| crystal | case | method | remark | result |
|---|---|---|---|---|
| pristine Cu(100) | ordered monolayer of the carboxylic acid C5H10O2 (R-COOH → RCOO* + ½ H2, R = butyl), 2-molecule cell, 4.51 molecules/nm² | r2SCAN+rVV10 on rev-vdW-DF2 geometries | not checked against measurements | energy of reaction per attached molecule starting from the unfunctionalised substrate and the gas (negative if downhill) -1.46 eV; bare-surface work function Φ$_0$ 4.65 eV |
| pristine Mo(110) | ordered monolayer of the phosphonic acid C4H11O3P (R-PO(OH)2 → RPO3* + H2, R = butyl), 1-molecule cell, 4.77 molecules/nm² | BEEF-vdW on rev-vdW-DF2 geometries | not checked against measurements | energy of reaction per attached molecule starting from the unfunctionalised substrate and the gas (negative if downhill) -2.91 eV; bare-surface work function Φ$_0$ 4.79 eV |
| pristine W(110) | ordered monolayer of the amine C4H11N (R-NH2 → RNH2*, R = butyl), 1-molecule cell, 3.54 molecules/nm² | optB88-vdW on rev-vdW-DF2 geometries | not checked against measurements | energy of reaction per attached molecule starting from the unfunctionalised substrate and the gas (negative if downhill) -1.58 eV |
| OH-terminated α-Al$_2$O$_3$(0001) with a bridging OH density of 15.3 nm⁻² | ordered monolayer of the silanetriol C11H26O4Si (O-H* + R-Si(OH)3 → O-Si(OH)2R* + H2O, R = 11-hydroxyundecyl), 1-molecule cell, 5.11 molecules/nm² | BEEF-vdW on rev-vdW-DF2 geometries | not checked against measurements; the silanes aren't cross-linked | energy of reaction per attached molecule starting from the unfunctionalised substrate and the gas (negative if downhill) -0.24 eV |
| pristine Ru(0001) | ordered monolayer of the thiol C11H22S (R-SH → RS* + ½ H2, R = undec-10-enyl), 2-molecule cell, 4.54 molecules/nm² | optB88-vdW on rev-vdW-DF2 geometries | not checked against measurements | energy of reaction per attached molecule starting from the unfunctionalised substrate and the gas (negative if downhill) -3.24 eV |